Relaxed structures from a DFT study of SiMe3(NHSiMe3) adsorbed on Si(110), with one H on each top Si atom

They can include metastable forms and reference structures, such as a clean host or a free molecule. Learned potentials proposed many of the starting structures, and made any amorphous part.

A slab (C6H43NSi62), relaxed in r2SCAN+rVV10 with the first 24 atoms held:
112
Lattice="11.531 0 0 0 10.8715 0 0 0 34" pbc="T T F"
H 0 0.874 5
H 3.844 0.874 5
H 7.687 0.874 5
H 1.922 3.203 5
H 5.766 3.203 5
H 9.609 3.203 5
H 0 6.309 5
H 3.844 6.309 5
H 7.687 6.309 5
H 1.922 8.639 5
H 5.766 8.639 5
H 9.609 8.639 5
Si 0 0 6.214
Si 3.844 0 6.214
Si 7.687 0 6.214
Si 1.922 4.077 6.214
Si 5.766 4.077 6.214
Si 9.609 4.077 6.214
Si 0 5.436 6.214
Si 3.844 5.436 6.214
Si 7.687 5.436 6.214
Si 1.922 9.513 6.214
Si 5.766 9.513 6.214
Si 9.609 9.513 6.214
Si -0.001 1.359 8.129
Si 3.844 1.359 8.129
Si 7.688 1.359 8.13
Si 1.922 2.718 8.129
Si 5.766 2.718 8.127
Si 9.609 2.718 8.128
Si -0.001 6.795 8.129
Si 3.844 6.795 8.129
Si 7.688 6.795 8.13
Si 1.922 8.153 8.129
Si 5.766 8.153 8.128
Si 9.609 8.154 8.129
Si -0.001 -0.001 10.047
Si 7.688 -0.001 10.049
Si 1.921 4.08 10.047
Si 5.768 4.078 10.043
Si 9.608 4.077 10.047
Si -0.001 5.437 10.049
Si 3.844 5.436 10.048
Si 1.921 9.513 10.047
Si 5.767 9.511 10.047
Si 9.608 9.511 10.049
Si 3.844 10.87 10.047
Si 7.689 5.438 10.052
Si 0.001 1.361 11.964
Si 3.843 1.365 11.962
Si 7.688 1.354 11.973
Si 1.921 2.723 11.966
Si 5.768 2.718 11.959
Si 9.609 2.718 11.966
Si 0 6.796 11.969
Si 3.842 6.797 11.967
Si 7.689 6.787 11.981
Si 1.921 8.156 11.967
Si 5.768 8.15 11.965
Si 9.608 8.155 11.972
Si 0.003 0.001 13.878
Si 1.923 4.086 13.88
Si 5.758 4.082 13.867
Si 9.617 4.078 13.88
Si 0.001 5.429 13.879
Si 3.843 5.43 13.877
Si 7.689 5.415 13.897
Si 1.922 9.525 13.878
Si 5.758 9.521 13.871
Si 9.617 9.524 13.883
Si 3.842 10.869 13.87
Si 7.686 10.859 13.89
H 0.011 0.879 15.088
H 3.848 0.867 15.089
H 7.675 0.862 15.103
H 1.927 3.211 15.094
H 5.726 3.186 15.061
H 9.646 3.188 15.08
H 3.85 6.3 15.093
H 7.684 6.291 15.109
H 11.53 6.301 15.094
H 5.725 8.64 15.077
H 9.639 8.64 15.088
H 1.926 8.654 15.093
H 7.585 3.028 16.434
H 7.625 8.727 16.488
H 9.623 0.288 16.846
H 4.509 2.317 16.981
H 6.027 0.055 17.456
C 7.661 3.214 17.507
C 7.645 8.592 17.572
H 7.439 4.272 17.68
H 8.701 3.042 17.795
H 8.412 7.845 17.793
C 9.652 0.015 17.904
H 6.681 8.175 17.874
C 4.725 2.539 18.029
H 10.457 10.16 18.044
N 6.722 0.43 18.089
H 4.53 3.603 18.183
H 9.923 0.913 18.465
Si 6.491 2.107 18.466
Si 8.003 10.195 18.464
H 4.016 1.977 18.641
C 6.808 2.405 20.284
C 8.098 9.854 20.3
H 7.854 2.223 20.545
H 6.59 3.445 20.543
H 8.885 9.127 20.517
H 7.155 9.446 20.67
H 6.19 1.762 20.914
H 8.316 10.755 20.877
